Computed values

With r2SCAN+rVV10, we obtain for Tl2YPuS4 (space group P2/m) a minimum yttrium–sulfur bond distance d_min of 2.75 angstrom, a minimum plutonium–sulfur bond distance d_min of 2.79 angstrom and a minimum thallium–sulfur bond distance d_min of 3.20 angstrom.
Calculations on Tl4Ni7(PO4)6 (space group Cm) with r2SCAN+U yield a minimum phosphorus–oxygen bond distance d_min of 1.50 angstrom, a minimum nickel–oxygen bond distance d_min of 2.01 angstrom and a minimum thallium–oxygen bond distance d_min of 2.65 angstrom.
With DFT (r2SCAN), we obtain for Sc5TiC4 (space group C2/m) a minimum scandium–carbon bond distance d_min of 2.21 angstrom and a minimum titanium–carbon bond distance d_min of 2.27 angstrom.
With DFT (r2SCAN), we obtain for ScZrZn6 (space group Amm2) a Zn–Zn nearest-neighbor distance of 2.69 angstrom, a minimum scandium–zinc bond distance d_min of 2.80 angstrom and a minimum zirconium–zinc bond distance d_min of 2.81 angstrom.
Calculations on ordered W0.5Mo0.5Si2 (space group C2/m) with DFT (r2SCAN) yield a Si–Si nearest-neighbor distance of 2.58 angstrom, a minimum molybdenum–silicon bond distance d_min of 2.61 angstrom and a minimum tungsten–silicon bond distance d_min of 2.61 angstrom.
With DFT (r2SCAN), we obtain for Cs2PuB2O7 (space group C2/c) a minimum boron–oxygen bond distance d_min of 1.35 angstrom, a minimum plutonium–oxygen bond distance d_min of 1.80 angstrom and a minimum cesium–oxygen bond distance d_min of 2.99 angstrom.
Calculations on ZrRhGe (space group P-62m) with DFT (r2SCAN) yield a minimum rhodium–germanium bond distance d_min of 2.58 angstrom and a minimum zirconium–rhodium bond distance d_min of 2.77 angstrom.
Calculations on YMgAuZn (space group F-43m) with DFT (r2SCAN) yield a minimum magnesium–gold bond distance d_min of 2.96 angstrom, a minimum yttrium–gold bond distance d_min of 2.96 angstrom and a minimum yttrium–zinc bond distance d_min of 2.96 angstrom.
With r2SCAN+rVV10, we obtain for RbTlBiBr6 (space group P312) a minimum bismuth–bromine bond distance d_min of 2.87 angstrom, a minimum thallium–bromine bond distance d_min of 2.97 angstrom and a minimum rubidium–bromine bond distance d_min of 3.38 angstrom.
With DFT (r2SCAN), we obtain for Eu8In3 (space group P-1) a minimum europium–indium bond distance d_min of 3.28 angstrom.
Calculations on ZnNiVO(PO4)2 (space group Pnma) with r2SCAN+U yield a minimum phosphorus–oxygen bond distance d_min of 1.51 angstrom, a minimum vanadium–oxygen bond distance d_min of 1.70 angstrom, a minimum nickel–oxygen bond distance d_min of 1.99 angstrom and a minimum zinc–oxygen bond distance d_min of 2.00 angstrom.
Calculations on Tc3Pd (space group P6_3/mmc) with DFT (r2SCAN) yield a Tc–Tc nearest-neighbor distance of 2.60 angstrom and a minimum technetium–palladium bond distance d_min of 2.75 angstrom.
Calculations on Y3Cu7Zn2 (space group R-3m) with DFT (r2SCAN) yield a minimum copper–zinc bond distance d_min of 2.51 angstrom, a Cu–Cu nearest-neighbor distance of 2.56 angstrom, a minimum yttrium–copper bond distance d_min of 2.98 angstrom and a minimum yttrium–zinc bond distance d_min of 3.00 angstrom.
Calculations on Pt4CuZn8 (space group Pmm2) with DFT (r2SCAN) yield a minimum copper–zinc bond distance d_min of 2.35 angstrom, a Zn–Zn nearest-neighbor distance of 2.55 angstrom and a minimum platinum–zinc bond distance d_min of 2.56 angstrom.
With DFT (r2SCAN), we obtain for Hf4NiZn (space group P4/mcc) a Ni–Ni nearest-neighbor distance of 2.56 angstrom, a Zn–Zn nearest-neighbor distance of 2.56 angstrom and a minimum hafnium–nickel bond distance d_min of 2.72 angstrom.
With DFT (r2SCAN), we obtain for PmSnSbO6 (space group P-31c) a minimum antimony–oxygen bond distance d_min of 1.99 angstrom, a minimum tin–oxygen bond distance d_min of 2.07 angstrom and a minimum promethium–oxygen bond distance d_min of 2.39 angstrom.
With r2SCAN+rVV10, we obtain for Bi3ScS6 (space group P21/m) a minimum bismuth–sulfur bond distance d_min of 2.62 angstrom and a minimum scandium–sulfur bond distance d_min of 2.67 angstrom.
Calculations on TlCu2Br2Cl (space group Cmcm) with r2SCAN+rVV10 yield a minimum copper–bromine bond distance d_min of 2.40 angstrom, a minimum copper–chlorine bond distance d_min of 2.44 angstrom and a minimum thallium–bromine bond distance d_min of 3.36 angstrom.
Calculations on ScTi2Zn3 (space group P4/mmm) with DFT (r2SCAN) yield a minimum titanium–zinc bond distance d_min of 2.72 angstrom and a minimum scandium–zinc bond distance d_min of 2.86 angstrom.
With r2SCAN+rVV10, we obtain for Sr3Ce2UP6 (space group C2/m) a minimum uranium–phosphorus bond distance d_min of 2.77 angstrom, a minimum cerium–phosphorus bond distance d_min of 2.89 angstrom and a minimum strontium–phosphorus bond distance d_min of 3.07 angstrom.
With DFT (r2SCAN), we obtain for SrPt(PO4)2 (space group C2/c) a minimum phosphorus–oxygen bond distance d_min of 1.51 angstrom, a minimum platinum–oxygen bond distance d_min of 1.97 angstrom and a minimum strontium–oxygen bond distance d_min of 2.59 angstrom.
With r2SCAN+rVV10, we obtain for Ag3HBr4 (space group P2_1) a minimum hydrogen–bromine bond distance d_min of 1.49 angstrom and a minimum silver–bromine bond distance d_min of 2.60 angstrom.
With r2SCAN+rVV10, we obtain for FrEuBr3 (space group Cmcm) a minimum europium–bromine bond distance d_min of 2.99 angstrom and a minimum francium–bromine bond distance d_min of 3.71 angstrom.
With DFT (r2SCAN), we obtain for NbP4O12 (space group C2/c) a minimum phosphorus–oxygen bond distance d_min of 1.44 angstrom and a minimum niobium–oxygen bond distance d_min of 1.98 angstrom.